Simulation summary

Crystal	Space group	Method	Remark	Result
iron indium nitride Fe6In2N	P4/mmm, #123	HSEsol	doubtful: the cells may be in different spin or electronic states, so their differences needn't come from the stated change	net magnetization 1.7 μB/atom
potassium rubidium cadmium phosphide K3RbCdP2	R3m, #160	M06-SX	-	calculated bandgap energy 1.2 eV
magnesium silver aluminum selenide MgAgAlSe3	Cm, #8	PBEsol+D3	-	calculated Eg (direct) 0.949 eV
intermetallic TaRu4Au	F-43m, #216	PBEsol+DMFT	-	largest long-lived d-shell local moment in the paramagnetic state 0.247 Bohr magnetons; largest instantaneous d-shell magnetic moment 1.576 Bohr magnetons; quasiparticle mass enhancement 1/Z 1.271
ordered Mg0.5Hg0.5S	Pmc21, #26	vdW-DF3-opt1	-	V/N 24 A^3/atom
Ti4TaCrGe4	P3m1	HSE06	doubtful	formation energy 0.1 eV per atom
intermetallic Cu3Ag3Sn2Bi2	Pm, #6	optB88-vdW	doubtful	mean density of states in a window of roughly ±0.2 eV centred on EF 0.397 states/eV per atom
intermetallic Cr8Ni	I4/mmm, #139	LDA	doubtful: it includes the strain energy of another functional's geometry	formation energy 0.1 eV per atom